{"compound": "MoSTe", "space_group": "P-3m1", "system": "I substituting for Te, under -0.8% of biaxial strain in the (0001) plane (on the ordered crystal's own axes), 12.5% I", "method": "PBE+D3(BJ)", "remark": "doubtful", "mean dopant-site bond length (CN = 3) [Å]": 2.777}
{"compound": "MgHfAs2", "space_group": "I-42d", "method": "GGA-PBEsol", "elastic modulus C33 [GPa]": 64.31, "elastic modulus C44 [GPa]": 13.23, "highest zone-center phonon frequency of the computed cell [cm-1]": 246.9, "VRH Poisson's ratio": 0.412, "polycrystalline P-wave velocity [km s⁻¹]": 3.620, "transverse elastic wave velocity in the polycrystal [km s⁻¹]": 1.401}
{"compound": "NbWSe4", "space_group": "P-6m2", "system": "neutral Se-site vacancy (next to 3 W), 24-atom cell", "method": "rev-vdW-DF2", "remark": "doubtful", "density of states within about 0.4 eV of the Fermi energy [states/eV per atom]": 0.492}
{"compound": "TiNbGe4", "space_group": "Amm2", "method": "GGA-PBE", "lattice parameter a [Å]": 3.747, "b lattice parameter [Å]": 3.709, "c lattice constant [Å]": 14.40, "density [g/cm3]": 7.157, "mean nearest-neighbour (NN) spacing [Å]": 2.651, "min. internuclear distance [Å]": 2.608}
{"compound": "(10-10) wurtzite zinc sulphide surface", "space_group": "P6_3mc", "system": "9.8 Å film", "method": "PBE+D3", "remark": "doubtful: it includes the strain energy of another functional's geometry", "specific surface energy [J/m2]": 0.64}
{"compound": "HfSSe", "space_group": "Cm", "system": "two-dimensional structure, 1 layer", "method": "HSE06@PBE", "ionization potential [eV]": 6.28}
{"compound": "zinc-blende GaN", "space_group": "F-43m", "system": "(110) surface, 7.9 Å film", "method": "HSE06@PBE", "E_vac − E_CBM [eV]": 3.86, "expt.": "GaN (P63mc): electron affinity = 4.06 eV (approximate)"}
{"compound": "Na6Mn2C2AsPO14", "space_group": "Pm", "method": "r²SCAN", "calculated energy band gap [eV]": 2.43}
{"compound": "(11-20) ordered Mg0.25Cd0.5Zn0.25S surface", "space_group": "P3m1", "system": "6.0 Å film", "method": "PW91", "ionization potential [eV]": 6.12}
{"compound": "In3P2As", "space_group": "Imm2", "method": "LDA", "remark": "doubtful: the gap is so narrow that the bands may be inverted", "CBM effective mass [m0]": 0.02}
{"compound": "(11-20) ordered AlP0.8As0.2 surface", "space_group": "R3m", "system": "3.9 Å film", "method": "PET-OMat-S (machine-learned potential)", "specific surface energy [J/m2]": 0.67}
{"compound": "CdBe4S3Se2", "space_group": "R3m", "system": "(11-20) surface, 7.2 Å film", "method": "HSE", "calculated energy band gap [eV]": 3.67}
{"compound": "(100) AlB2N3 surface", "space_group": "Imm2", "system": "8.2 Å film", "method": "HSEsol", "calculated minimum direct energy gap [eV]": 3.948}
{"compound": "Ti2NbN3", "space_group": "Pmmm", "system": "C substituting for N (site 3 of 4), 16.7% C", "method": "r²SCAN", "density of states within about 0.4 eV of the Fermi energy [states/eV per atom]": 0.409}
{"compound": "ZrSi5N8", "space_group": "I-4", "system": "V substituting for Si (site 1 of 2), 1 in 10", "method": "WC", "remark": "doubtful", "total spin magnetic moment of the cell [Bohr magnetons]": 1}
{"compound": "HfZr2N3", "space_group": "Immm", "method": "PET-OMAD-S (machine-learned potential)", "heat of formation [eV per atom]": -1.97}
{"compound": "HfZrSnS6", "space_group": "P3m1", "system": "neutral Hf self-interstitial, 36-atom cell, from the pure elements", "method": "r2SCAN+rVV10", "remark": "doubtful: it includes the strain energy of another functional's geometry", "formation energy E_f [eV]": -1.89}
{"compound": "Zr3WRu2Si3", "space_group": "Amm2", "method": "rSCAN", "density of states within about 0.4 eV of the Fermi energy [states/eV per atom]": 0.363}
{"compound": "(010) CoNiGeSi surface", "space_group": "Pmn2_1", "system": "16.0 Å film", "method": "AM05", "density of states within about 0.2 eV of the Fermi energy [states/eV per atom]": 0.674}
{"compound": "InGa5P3Sb3", "space_group": "Cm", "method": "LDA", "remark": "doubtful: it includes the strain energy of another functional's geometry", "heat of formation [eV per atom]": -0.18}
{"compound": "ordered Sn0.5Si0.5C", "space_group": "R3m", "method": "GGA-PBE", "lattice parameter a [Å]": 3.349, "c lattice constant [Å]": 16.50}
{"compound": "PbSnO3", "space_group": "Cmcm", "system": "(110) surface, 9.3 Å film", "method": "GGA-PBEsol", "ionization potential [eV]": 5.50}
{"compound": "Ga2AlPAs2", "space_group": "P3m1", "system": "(11-20) surface, 8.0 Å film", "method": "GGA-PBEsol", "calculated minimum direct energy gap [eV]": 1.418}
{"compound": "(100) ordered Sn0.5Ge0.5O2 surface", "space_group": "P-42_1m", "system": "9.2 Å film", "method": "r²SCAN", "calculated minimum direct energy gap [eV]": 2.278}